iron(110) on a zirconia(−111) (baddeleyite type) substrate
functional: r²SCAN+rVV10 with HSE06 band edges
Ec − EF at the interface: 1.38 eV

Ti5Si4(001) on a lanthanum oxyfluoride (001) substrate
functional: r²SCAN+rVV10 with HSE06 band edges
remark: this method failed a lab check: a barrier's change between two metals on one substrate
Ec − EF at the interface: 2.46 eV
EF − Ev at the interface: 3.94 eV

titanium carbide (100) on a lanthanum phosphide (100) substrate, lattice match 2
functional: r²SCAN+rVV10 with HSE06 band edges
remark: this method failed a lab check: a barrier's change between two metals on one substrate
Ec − EF at the interface: -0.110 eV
EF − Ev at the interface: 0.184 eV

ScPd3(111) on a strontium orthovanadate (0001) substrate
functional: r²SCAN+rVV10 with HSE06 band edges
remark: this method failed a lab check: a barrier's change between two metals on one substrate
Ec − EF at the interface: 0.651 eV
EF − Ev at the interface: 4.58 eV